Ca2LaSnN (No. 123)
functional: r²SCAN
net magnetic moment μ: 0.00 μB per atom

2H-AgGaO2
functional: r²SCAN
net magnetic moment μ: 0.00 μB per atom

Au2Ga2Sn (No. 194)
functional: r²SCAN
net magnetic moment μ: 0.00 μB per atom

Ba2NiIr (No. 38)
functional: LDA
net magnetic moment μ: 0.00 μB per atom